When the (110) surface of BiCu6O8 in Fm-3m (slab: large) is calculated with r2SCAN meta-GGA, the DFT-r2SCAN adsorption energy of atomic oxygen is 2.73 eV, the r2SCAN Ead(OOH) is 3.77 eV and the r2SCAN adsorption energy of O relative to that of OOH is -1.05 eV.
When the (110) surface of MnCoPtSn in F-43m (slab: large) is calculated with r2SCAN meta-GGA, the DFT-r2SCAN adsorption energy of atomic oxygen is 0.13 eV.
We ran r2SCAN meta-GGA on trigonal Ni43Au14BeSi(0001) surface in P3, no. 143 (slab: large) and found that its DFT-r2SCAN adsorption energy of atomic oxygen is 2.82 eV, its r2SCAN Ead(OOH) is 4.46 eV and its r2SCAN adsorption energy of O relative to that of OOH is -1.63 eV.
We ran r2SCAN meta-GGA on trigonal NiAu7In in P312, no. 149 (slab: large) (remark: +1.00 eV on another face) and found that its DFT-r2SCAN adsorption energy of atomic oxygen is 2.46 eV.
When orthorhombic Co5NiGeSi(001) surface in Pmmn, no. 59 (slab: large) is calculated with r2SCAN meta-GGA, the DFT-r2SCAN adsorption energy of atomic oxygen is 0.13 eV.
We ran r2SCAN meta-GGA on tetragonal TiCuAg2(110) surface in P4/nmm, no. 129 (slab: large) and found that its DFT-r2SCAN adsorption energy of atomic oxygen is -3.26 eV.
When the (001) surface of Co3Rh2Pd4 in C2/m (slab: large) is calculated with r2SCAN meta-GGA, the DFT-r2SCAN adsorption energy of atomic oxygen is 1.56 eV.
We ran r2SCAN meta-GGA on trigonal NaSc2Ti4Nb4N11(0001) surface in P-3m1, no. 164 (slab: large) and found that its DFT-r2SCAN adsorption energy of atomic oxygen is 1.20 eV.
We ran r2SCAN meta-GGA on orthorhombic Co2PdPt2(010) surface in Cmmm, no. 65 (slab: large) and found that its DFT-r2SCAN adsorption energy of atomic oxygen is 1.44 eV.
When CdI2-type IrTe2(0001) surface (slab: large) is calculated with r2SCAN meta-GGA, the DFT-r2SCAN adsorption energy of atomic oxygen is 1.89 eV, the r2SCAN Ead(OOH) is 4.13 eV and the r2SCAN adsorption energy of O relative to that of OOH is -2.24 eV.
We ran r2SCAN meta-GGA on the (001) surface of MgFeIr2 in P4/mmm and found that its DFT-r2SCAN adsorption energy of atomic oxygen is -0.52 eV, its DFT-r2SCAN adsorption energy of atomic nitrogen is 0.23 eV and its r2SCAN adsorption energy of N relative to that of O is 0.75 eV.
We ran r2SCAN meta-GGA on tetragonal MgMo2Si2 in P4/mbm, no. 127 (slab: large) (remark: −2.00 eV on another face) and found that its DFT-r2SCAN adsorption energy of atomic oxygen is -1.77 eV.
We ran r2SCAN meta-GGA on orthorhombic TiPd5In4(010) surface in Cmmm, no. 65 (slab: large) and found that its DFT-r2SCAN adsorption energy of atomic oxygen is 1.11 eV, its r2SCAN Ead(CO) is -0.66 eV and its r2SCAN adsorption energy of O relative to that of CO is 1.77 eV.
We ran r2SCAN meta-GGA on the (001) surface of Co5Pt4 in Cmcm and found that its DFT-r2SCAN adsorption energy of atomic oxygen is 0.24 eV.
We ran r2SCAN meta-GGA on orthorhombic Cu3SeCl2(010) surface in Imm2, no. 44 (slab: large) and found that its DFT-r2SCAN adsorption energy of atomic oxygen is 2.12 eV, its r2SCAN Ead(OOH) is 4.21 eV and its r2SCAN adsorption energy of O relative to that of OOH is -2.09 eV.
We ran r2SCAN meta-GGA on monoclinic Co2RhPt(100) surface in P2/m, no. 10 (slab: large) and found that its DFT-r2SCAN adsorption energy of atomic oxygen is -0.09 eV.
When cubic Cr3Te4(100) surface in I-43m, no. 217 is calculated with r2SCAN meta-GGA, the DFT-r2SCAN adsorption energy of atomic oxygen is 1.07 eV.
We ran r2SCAN meta-GGA on the (0001) surface of Sc2HgB3 in P-3m1 (slab: large) and found that its DFT-r2SCAN adsorption energy of atomic oxygen is 1.61 eV.
We ran r2SCAN meta-GGA on orthorhombic Co5Ge(001) surface in Cmme, no. 67 (slab: large) and found that its DFT-r2SCAN adsorption energy of atomic oxygen is 0.47 eV.
When trigonal Ru4Cu(0001) surface in P-3m1, no. 164 (slab: large) is calculated with r2SCAN meta-GGA, the DFT-r2SCAN adsorption energy of atomic oxygen is 0.34 eV.
We ran r2SCAN meta-GGA on the (001) surface of Na4LiCu5O6F2 in P21/m and found that its DFT-r2SCAN adsorption energy of atomic oxygen is 3.70 eV and its r2SCAN adsorption energy of O relative to that of OOH is -0.44 eV.
We ran r2SCAN meta-GGA on the (102) surface of CoRh2Zn in P4/mmm and found that its DFT-r2SCAN adsorption energy of atomic oxygen is 0.06 eV.
We ran r2SCAN meta-GGA on tetragonal Sc2GeSe(001) surface in I41/amd, no. 141 (slab: large) and found that its DFT-r2SCAN adsorption energy of atomic oxygen is -0.65 eV.
We ran r2SCAN meta-GGA on tetragonal Co4Ni16OsPt19(121) surface in I-4, no. 82 and found that its DFT-r2SCAN adsorption energy of atomic oxygen is -0.36 eV, its DFT-r2SCAN adsorption energy of atomic nitrogen is -0.92 eV and its r2SCAN adsorption energy of N relative to that of O is -0.56 eV.
When triclinic Pd3Pt5Au4(001) surface in P-1, no. 2 (slab: large) is calculated with r2SCAN meta-GGA, the DFT-r2SCAN adsorption energy of atomic oxygen is 2.68 eV, the r2SCAN Ead(OOH) is 4.15 eV and the r2SCAN adsorption energy of O relative to that of OOH is -1.48 eV.
We ran r2SCAN meta-GGA on cubic Rh2CoGa(110) surface in Fm-3m, no. 225 (slab: large) and found that its DFT-r2SCAN adsorption energy of atomic oxygen is 0.40 eV.
We ran r2SCAN meta-GGA on hexagonal CsTa16C8P4Se8(0001) surface in P-6m2, no. 187 and found that its DFT-r2SCAN adsorption energy of atomic oxygen is 2.43 eV.
When trigonal Ni8O7(01-15) surface in P-3m1, no. 164 (slab: large) is calculated with r2SCAN meta-GGA, the DFT-r2SCAN adsorption energy of atomic oxygen is 0.33 eV, the r2SCAN Ead(SH) is -1.41 eV and the r2SCAN adsorption energy of O relative to that of SH is 1.73 eV.
When tetragonal TiAu(001) surface in P4/nmm, no. 129 (slab: large) is calculated with r2SCAN meta-GGA, the DFT-r2SCAN adsorption energy of atomic oxygen is 1.19 eV.
We ran r2SCAN meta-GGA on the (10-11) surface of Ba2Pd3Ag8Cd6 in R-3m and found that its DFT-r2SCAN adsorption energy of atomic oxygen is -0.06 eV, its r2SCAN Ead(CO) is -1.45 eV and its r2SCAN adsorption energy of O relative to that of CO is 1.39 eV.